First-principles data

| Compound | System | Functional | Remark | Result |
|---|---|---|---|---|
| tetragonal (P42/nmc) ZrO2 with Cd on 9.38% of the cation sites and compensating vacancies on 4.69% of the O sites | stress-free, one quasi-random Zr29Cd3O61 cell | r2SCAN+rVV10 | the tetragonal cell is distorted, and is tetragonal only on average | average AIM (Bader) charge of Cd 1.35 e; average AIM (Bader) charge of Zr 2.69 e; average AIM (Bader) charge of O -1.34 e |
| Cd-doped m-HfO2 (P21/c), 6.25 cat% Cd, with 3.12% compensating O vacancies | fully relaxed, single Hf30Cd2O62 SQS | r2SCAN+rVV10 | - | average AIM (Bader) charge of Cd 1.33 e; average AIM (Bader) charge of Hf 2.72 e; average AIM (Bader) charge of O -1.36 e |